DFT results

Task: estimate the unimolecular rate theory on PBE0-D3(BJ) result for gaseous BH2Br (10 Pa in 100 Pa of N2) (remark: the same calculation in ωB97M-V missed its lab check on main-group rates).
Answer: log10 of the total unimolecular decomposition rate constant in s⁻¹ at 100 °C, one-step channels -40.1, log10 of the total unimolecular decomposition rate constant in s⁻¹ at 200 °C, one-step channels -29.3, log10 of the total unimolecular decomposition rate constant in s⁻¹ at 300 °C, one-step channels -22.2 and log10 of the total unimolecular decomposition rate constant in s⁻¹ at 400 °C, one-step channels -17.3

Task: estimate the ωB97M-V//ωB97X-D3(BJ) result for the gas-phase dissociation InMe2(CH2tBu) → InMe2 + CH2tBu (remark: not checked against measurements).
Answer: bond strength (BDE, 0 K) 2.65 eV

Task: estimate the r2SCAN+rVV10 result for polar orthorhombic (Pca21) Hf0.5Zr0.5O2 with Ca on 3.12% of the cation sites and compensating vacancies on 1.56% of the O sites ((111) film at +1% biaxial strain, one quasi-random Zr16Hf15CaO63 cell, lowest unconstrained path found for polarization reversal in 32 formula units).
Answer: saddle-point volume per cation site 33.77 Å3 and computed energy band gap (at the transition state) 4.48 eV

Q: What does HSE06 (relaxed in HSE06) give for the Cl dopant at the O site of amorphous In-Ga-O with cation ratio In:Ga = 1:2 (at an O site originally bonded to Ga at 1.87 Å, Ga at 1.88 Å, Ga at 2.04 Å) (remark: a learned potential made the glass; not checked against measurements; one site in one model)?
A: The charge-state transition level (-1/+1) under the CBM is -0.70 eV.

Task: estimate the r2SCAN+rVV10 result for an antiparallel bilayer of MoSe2 on WSe2 with its upper layer shifted 7/12 of the cell's long diagonal from AbA AcA stacking (sites lettered from the bottom, anions in capitals, strained to a common lattice, AbA BaB is at 1/3) (remark: not checked against measurements).
Answer: energy relative to AbA BaB stacking 24.82 meV per unit cell, van der Waals gap (distance between facing atomic planes) 3.398 Å and dipole potential step (upper vacuum relative to lower vacuum) -31.6 mV

Task: estimate the r2SCAN+rVV10 result for one CO molecule in SiO2 glass (at one cell's lowest site, centred 3.05 Å from the nearest atom of the undisturbed glass, closest contact C to O 2.99 Å) (remark: not checked against measurements; a learned potential made the glass).
Answer: E_sol (vs. free gas, < 0 if bound) -0.28 eV and ΔZPE of dissolution 0.03 eV

Q: What does ωB97X-D3(BJ) give for the gas-phase protolysis Mo(CH2CHCH2)Cp(CO)2 + CH3OH → Mo(CH3O)Cp(CO)2 + CH3CHCH2?
A: The Mo–O internuclear separation for the new bond in the first-listed product is 1.90 Å, the Mayer bond order of the first product's new molybdenum–oxygen bond is 0.97, the charge on Mo in the first product from Hirshfeld population analysis is 0.46 e, the length of the newly formed H–C bond in the second product is 1.10 Å and the Mayer bond order of the new H-C bond in the second product is 0.96.

Task: estimate the RPBE on r2SCAN geometries result for Pd at the Ti position (Pd_Ti) in titanium(III) nitride (TiN) (#225) (rich limits set by the pure elements or spontaneous vacancies, ignoring other compounds) (remark: not checked against measurements).
Answer: solution energy of Pd under Ti-rich conditions, relative to bulk Pd 4.82 eV and solution energy of Pd under N-rich conditions, relative to bulk Pd 3.06 eV